Simulation summary

| Crystal | Symmetry | Method | Net moment [μB per atom] |
|---|---|---|---|
| CrFe$_{2}$Pt$_{8}$ | C2/m | DFT (r2SCAN) | 0.47 |
| Hf2Ti2Nb3 | R-3m | DFT (r2SCAN) | 0.00 |
| Cs$_{2}$Rb$_{2}$IrO$_{4}$ | C2/m | DFT (r2SCAN) | 0.00 |
| FeNi$_{2}$Pd$_{9}$ | P4/mmm | DFT (r2SCAN) | 0.72 |
| Sr$_{2}$EuBiO$_{6}$ | R-3 | DFT (r2SCAN) | 0.60 |
| FrEu2Cr2F11 | I4/mmm | r²SCAN+U | 0.48 |
| KCuMnBr$_{5}$ | C2/c | r²SCAN+U+rVV10 | 0.50 |
| TiCoPtGa | F-43m | DFT (r2SCAN) | 0.50 |
| Na$_{2}$MnSn$_{2}$S$_{6}$ | C2/m | DFT (r2SCAN) | 0.00 |
| LiAgFeBr$_{5}$ | C2/c | r²SCAN+U+rVV10 | 0.00 |
| Ba$_{6}$Bi$_{2}$PS | P2$_{1}$/c | r²SCAN+rVV10 | 0.10 |
| CeAgPa$_{2}$O$_{8}$ | F222 | DFT (r2SCAN) | 0.00 |
| Na$_{3}$MnNp$_{2}$Te$_{6}$ | C2/m | r²SCAN+rVV10 | 1.00 |
| KZnPuBr$_{6}$ | P-31c | r²SCAN+U | 0.56 |
| TlAgReCl$_{6}$ | P-31c | r²SCAN+rVV10 | 0.00 |
| RbSrPuCl$_{6}$ | P-31c | r²SCAN+rVV10 | 0.56 |